CsLaSiO4 in P212121 | HSE06 hybrid DFT | calculated minimum direct band gap: 6.31 eV | calculated SOC-corrected band gap: 6.27 eV
Ni17BeGe6 in P4/nmm | r2SCAN meta-GGA | crystallographic density Dx: 9.12 g/cm^3 | energy relative to competing phases: 19 meV atom⁻¹ | cohesive energy (E_coh): 4.65 eV per atom | density of states at the Fermi level: 0.32 per eV per atom
magnesium indium sulfide MgInS2 in Fd-3m, cubic | r2SCAN, from the Fermi surface | mean free-carrier plasma frequency ωpl: 3.60 eV
lithium tungsten oxide Li2WO4 in C2, monoclinic | r2SCANh | calculated minimum direct band gap: 4.65 eV | calculated SOC-corrected band gap: 4.34 eV | crystallographic density Dx: 5.90 g/cm^3 | energy relative to competing phases: 53 meV atom⁻¹ [experiment: Li2WO4 (R-3): optical gap 4.1 eV (direct allowed Tauc fit, UV-Vis Kubelka-Munk Tauc plot)]
Ga1 Ge1 La1 O5 in Pbam, orthorhombic, wavelength: 193, thickness: 1200, diameter: 40, bias: 3, gap: G0W0, bands: semilocal | a photodiode's simulation (drift-diffusion, with G0W0's gap and AMSET on r2SCAN's bands) | photodiode f_3dB: 13.38 GHz | quantum efficiency at a wavelength of 193 nm: 100 % | η × f_3dB: 13.38 GHz | saturation current density J_sat: 2842.2 A/cm²
thallium silver aluminum fluoride TlAgAlF7 in Imma, orthorhombic | r2SCAN+rVV10, averaged at 300 K | direction-averaged hole mass: 8.84 m_0
Sr18NiTi6Ge2O36 in Fmmm | r2SCAN meta-GGA | ε∞: 4.69 | lowest optical phonon frequency at Γ: 58 cm-1 | highest Γ-point phonon frequency including LO–TO splitting: 826 cm-1 | static birefringence: 3.47 | wavenumber of the lowest infrared-active vibration: 108 cm-1
barium hafnium zirconium oxide Ba8Hf3Zr5O24 in R-3m, rhombohedral | r2SCAN meta-GGA | total (electronic + ionic) dielectric constant: 46.7
rhodium molybdenum oxide RhMoO4 in Cmmm, orthorhombic | r2SCAN+U | compression modulus: 259 GPa
C6 Hf2 Mo2 Nb1 Sc1 in R-3m, rhombohedral | r2SCAN meta-GGA | formation energy: -0.66 eV per atom
monoclinic Y2O3 | r2SCAN meta-GGA | G-modulus: 69 GPa | Young's modulus of elasticity: 181 GPa [experiment: Y2O3 (Ia-3): shear modulus 65 GPa, Young's modulus 181.1 GPa (polycrystal, 293 K)]
Cu3 Na1 Re6 S8 Te3 in R-3c, rhombohedral | r2SCAN with the gap of HSE06, with independent particles | largest principal refractive index at 1310 nm: 3.12
WMo6 intermetallic in R-3m, rhombohedral, (21-37) surface plane | r2SCAN+D4 | workfunction: 4.05 eV
Ge4 O4 Se4 Si1 Te2 in I-4, tetragonal | Meep, on r2SCAN with the gap of HSE06 | extinction ratio of the wire grid at 193 nm: 36.8 dB | transmittance of the wire-grid polariser at a wavelength of 193 nm: 26 %
GaAlTe2 in R3m, temperature: 600, bands: hse06, carriers: holes, doping: 19 | strained cells' levels (r2SCAN, without spin-orbit coupling) | valence-band deformation potential: 3.1 eV
As7 Cd4 Ce1 Li1 Sr4 in P63/mmc, hexagonal | r2SCAN meta-GGA | formation energy: -1.03 eV per atom